Simulation summary

| formula | system | functional | remark | transition state (TS) energy with the zero set at the non-interacting neutral dangling bond, gas-phase H$_{2}$ and Si$_{0.75}$Ge$_{0.25}$ valence-band-edge hole [eV] | final-state energy minus the summed energies of the lone neutral dangling bond, gas-phase H$_{2}$ and a hole at the Si$_{0.75}$Ge$_{0.25}$ valence band edge [eV] |
|---|---|---|---|---|---|
| trivalent germanium center back-bonded to three silicon atoms near the SiO$_{2}$/Si$_{0.75}$Ge$_{0.25}$(001) interface (relaxed Si$_{0.75}$Ge$_{0.25}$) | 0.5 Å into the Si0.75Ge0.25 from interface 2, total charge +1, reaction: Ge-H + H in a bond of the channel → bare Ge + H2 | DFT (r2SCAN) | one path at one site in one model; may include a change elsewhere in the stack; the same calculation in HSE06 missed its lab check | 1.12 | 0.57 |